Computed values

formula, system, method, remark, result
α-cristobalite SiO2(101) with 4.9 single silanols per nm², "band of the Si-O stretch of OH bonded to Si (mixed with the motion of the slab's own bonds; bend of OH bonded to Si; the higher in wavenumber of 2 such; one mode per cell) at the reacting site after the step O-H* + SiPh(OMe)3 → O-SiPh(OMe)2* + MeOH, 1.6 nm² cell", rev-vdW-DF2, the product may have lower forms, bond length averaged over the stretching bonds 1.619 Å
"dimerized Si(100) slab (2×1 reconstruction, one terminal H per dimer atom)", "band of the Si-H stretch of SiH bonded to three Si (2 modes per cell) at the reacting site after the step Si-H* + Si(nPr)Cl3 → Si-Si(nPr)Cl2* + HCl, A_cell = 1.2 nm²", r2SCAN+rVV10, the product may have lower forms, bond length averaged over the stretching bonds 1.489 Å; longitudinal interatomic force constant (Cartesian IFC) of the bond 16.4 eV/Å²
"AlN(10-10), with one NH2 on each top Al and one H on each top N", "band of the symmetric N-H stretch of weakly hydrogen-bonded NH2 bonded to Al (one mode per cell) at the reacting site after the step N-H* + Hf(NMe2)4 → N-Hf(NMe2)3* + HNMe2, 0.9 nm² cell", DFT-PBEsol, the product may have lower forms, bond length averaged over the stretching bonds 1.025 Å
"fluorinated α-Al2O3(0001), with 15.3 bridging F per nm²", "band of the antisymmetric Al-F stretch of F bonded to two Al (mixed with the motion of the slab's own bonds; skeletal bend at Al bonded to three F and three O; the lower in wavenumber of 2 such; 8 modes per cell), A_cell = 1.4 nm²", DFT-PBEsol, -, bond length averaged over the stretching bonds 1.825 Å
β-Si3N4(0001) with 6.0 NH2 and 6.0 NH per nm², "band of the N-H stretch of NH bonded to two Si (the lower in wavenumber of 2 such; one mode per cell) at the reacting site after the step N-H* + Hf(OMe)4 → N-Hf(OMe)3* + MeOH, 1.5 nm² cell", r2SCAN+rVV10, the product may have lower forms, bond length averaged over the stretching bonds 1.016 Å; longitudinal interatomic force constant (Cartesian IFC) of the bond 40.1 eV/Å²
Ge(100)-2×1 saturated with one OH and one H per dimer (OH groups aligned on one side of the row), "band of the Ge-H stretch of GeH bonded to three Ge (3 modes per cell) at the reacting site after the step O-H* + HfCl4 → O-HfCl3* + HCl, A_cell = 1.3 nm²", r2SCAN+rVV10, the product may have lower forms, bond length averaged over the stretching bonds 1.534 Å; longitudinal interatomic force constant (Cartesian IFC) of the bond 15.7 eV/Å²
hydroxylated monoclinic HfO₂(1̄11) with terminal and bridging OH densities of 2.3 and 2.3 nm⁻² respectively, "band of the Hf-O stretch of OH bonded to Hf (mixed with the torsion of OH bonded to Hf; one mode per cell) at the reacting site before the step OH* + CF3COOH → O2CCF3* + H2O, A_cell = 1.3 nm²", rev-vdW-DF2, -, bond length averaged over the stretching bonds 2.050 Å